Experimentally, Ti2O3 (R-3c) has a density of 4.56 g/cm³ and a cohesive energy of 6.641 eV per atom (heats of formation). Within r2SCAN, α-titanium sesquioxide is found to have a density of 4.63 g cm⁻³, a decomposition energy ΔE_d (compound minus competing phases) of -21 meV per atom, a crystal binding energy relative to isolated atoms of 6.73 eV atom⁻¹ and a DOS at the Fermi level of 0.21 per eV per atom.
Within r2SCAN+rVV10, orthorhombic SnHgAg2Se4 in Pmn2_1, orthorhombic is found to have a calculated VBM–CBM gap of 0.0 eV.
Within r2SCAN, orthorhombic Y4Sb3Se in Cmmm, orthorhombic is found to have a volume per atom of 28 Å³ per atom.
A gallium substitutional on magnesium in monoclinic Zn2MgTe3 in Cc, monoclinic was studied in the study of a defect in HSE06 (with r2SCAN+rVV10's lattice and size correction), where its HSE06 donor ionization energy equals 0.67 eV, its HSE06 acceptor ionisation energy of the defect, measured from the top of the valence band equals 1.92 eV and its deepest defect transition level measured from the nearer of the VBM and CBM (HSE06) equals 0.67 eV.
Al15C8BiS8 in C2 was studied in r2SCANh, where its volume per atom equals 16 Å³ per atom.
Sc3Pt2In3 in Cmcm was studied in r2SCAN, where its magnetic moment equals 0.0 μB/atom.
Within HSE06, tetragonal GaBe2CuS4 in I-42m, tetragonal is found to have a calculated E_g^dir of 3.56 eV and a calculated band gap with SOC of 3.38 eV.
Interstitial B in YMg4Pd in Pmma was studied in r2SCAN, where its binding energy of a single interstitial B atom equals -0.82 eV, its lattice volume expansion due to a single boron interstitial equals 6.2 Å^3 and its total magnetic moment of the cell with one extra B atom relative to the pristine cell equals 0.00 Bohr magnetons.